Computed values

Calculations on H_i defect in amorphous In-Ge oxide, cation ratio In:Ge = 5:1 (155-atom sample no. 5) with DD-PBE0 + transition-state theory with r²SCAN prefactors (remark: a learned potential made the glass; the activation energy is too high, to judge by measurements on In-Ga-Zn oxides) yield a log10 of the defect's diffusivity in cm²/s (charge +1, at 100 °C) of -17.9, a log10 of the defect's diffusivity in cm²/s (charge +1, at 200 °C) of -14.6, a log10 of the defect's diffusivity in cm²/s (charge +1, at 300 °C) of -12.4 and a log10 of the defect's diffusivity in cm²/s (charge +1, at 400 °C) of -10.9.

With r²SCAN + transition-state theory, we obtain for H_i defect in amorphous Sn-Zn oxide, cation ratio Sn:Zn = 1:2 (154-atom sample no. 2) (remark: a learned potential made the glass; the activation energy is too high, to judge by measurements on In-Ga-Zn oxides) a log10 of the defect's diffusivity in cm²/s (charge +1, at 100 °C) of -14.4, a log10 of the defect's diffusivity in cm²/s (charge +1, at 200 °C) of -11.4, a log10 of the defect's diffusivity in cm²/s (charge +1, at 300 °C) of -9.5 and a log10 of the defect's diffusivity in cm²/s (charge +1, at 400 °C) of -8.3.

Calculations on missing oxygen atom in an amorphous InGaZnO4 network quenched at 3 K/ps (168-atom sample no. 1) with DD-PBE0 + transition-state theory with r²SCAN prefactors (remark: a learned potential made the glass; not checked against measurements) yield a log10 of the defect's diffusivity in cm²/s (charge +2, at 100 °C) of -21.7.

Calculations on H interstitial defect in amorphous Ga2O3 (180-atom sample no. 5) with HSE06 (relaxed in HSE06) + transition-state theory with r²SCAN prefactors (remark: a learned potential made the glass; the activation energy is too high, to judge by measurements) yield a log10 of the defect's diffusivity in cm²/s (charge +1, at 100 °C) of -19.0, a log10 of the defect's diffusivity in cm²/s (charge +1, at 200 °C) of -15.3, a log10 of the defect's diffusivity in cm²/s (charge +1, at 300 °C) of -12.9 and a log10 of the defect's diffusivity in cm²/s (charge +1, at 400 °C) of -11.2.

With HSE06 + transition-state theory with r²SCAN prefactors, we obtain for H_i defect in amorphous In-Ga oxide, cation ratio In:Ga = 1:1 (180-atom sample no. 7) (remark: a learned potential made the glass; the activation energy is too high, to judge by measurements) a log10 of the defect's diffusivity in cm²/s (charge +1, at 100 °C) of -22.7.